{"compound": "Si(100)-(2×1) with one OH and one H on each dimer, all OH on the same side of the dimer row", "system": "one impact of a neutral 25 eV Ar atom, θ_i = 0°, aimed at a spot 0.1 Å from the highest-lying Si atom, trajectory line 0.97 Å from H lying 2.0 Å above the top and 0.73 Å from O lying 1.5 Å above the top, T = 0 K, depth counted down from the host's highest atom, negative above it", "method": "r²SCAN molecular dynamics", "remark": "one trajectory, not a mean", "depth of the projectile (at 1.2 fs) [Å]": -4.85, "depth of the projectile (at 7.1 fs) [Å]": -4.21, "depth of the projectile (at 13 fs) [Å]": -3.56, "depth of the projectile (at 20.3 fs) [Å]": -2.85, "depth of the projectile (at 21.4 fs) [Å]": -2.76, "depth of the projectile (at 29.2 fs) [Å]": -2.24}